{"formula": "NaCrTeS₄", "sg": "P2/m", "xc": "DFT-PBEsol", "reciprocal of the direction-averaged inverse hole effective mass [m₀]": 1.410, "largest atomic spin magnetic moment [μ_B]": 2.854}
{"formula": "ordered Ga₀.₅Al₀.₅N", "sg": "P3m1", "case": "-1.5% (0001) biaxial strain", "xc": "PBE+D3(BJ)", "reciprocal of the direction-averaged inverse hole effective mass [m₀]": 0.677}
{"formula": "ordered PbS₀.₁₂₅Se₀.₅Te₀.₃₇₅", "sg": "Pm", "xc": "DFT (LDA)", "reciprocal of the direction-averaged inverse hole effective mass [m₀]": 0.131}
{"formula": "InGaSe₃", "sg": "Cm", "xc": "DFT (LDA)", "reciprocal of the direction-averaged inverse hole effective mass [m₀]": 0.648}
{"formula": "CdSiCS", "sg": "P3m1", "case": "-0.5% uniaxial deformation along [0001]", "xc": "DFT-PBE", "reciprocal of the direction-averaged inverse hole effective mass [m₀]": 0.441, "strain energy [meV atom⁻¹]": 0.345, "longitudinal stress in uniaxial tension (+) or compression (−) [GPa]": -1.390}
{"formula": "Li₂CdNb₂O₇", "sg": "I4/mmm", "xc": "WC", "remark": "doubtful", "reciprocal of the direction-averaged inverse hole effective mass [m₀]": 2.208}
{"formula": "BaZrS₃", "sg": "P6₃/mmc", "xc": "r2SCAN+SOC", "remark": "doubtful: the gap is so narrow that the bands may be inverted", "reciprocal of the direction-averaged inverse hole effective mass [m₀]": 1.355}
{"formula": "TaNbP2O10", "sg": "Pm", "xc": "DFT-r2SCAN", "reciprocal of the direction-averaged inverse hole effective mass [m₀]": 2.605}